Computed values

formula & symmetry & case & method & remark & result \\
\hline
Ca$_3$Cu$_2$O$_5$ & Immm, #71 & Cu 2p XPS peak, reference: copper, in space group 225 & r2SCAN & Divalent Cu's line probably comes out about 2 eV too low, so even the shift's sign may be wrong & binding energy below the valence band edge 931.89 eV; shift in binding energy -0.81 eV; final-state relaxation component of ΔBE -0.91 eV \\
Cu$_3$B$_7$O$_{13}$Cl & F-43c, #219 & Cu 2p XPS peak, reference: copper, in space group 225 & r2SCAN & Divalent Cu's line probably comes out about 2 eV too low, so even the shift's sign may be wrong & binding energy below the valence band edge 930.46 eV; shift in binding energy -2.24 eV; final-state relaxation component of ΔBE -1.84 eV \\
β-CuNb$_2$O$_6$ & - & Cu 2p XPS peak, reference: copper, in space group 225 & r2SCAN & Divalent Cu's line probably comes out about 2 eV too low, so even the shift's sign may be wrong & binding energy below the valence band edge 930.64 eV; shift in binding energy -2.06 eV; final-state relaxation component of ΔBE -1.26 eV \\
orthorhombic GdTiO$_3$ & - & Gd 3d5/2 XPS peak & r2SCAN+U & - & binding energy below the valence band edge 1187.09 eV \\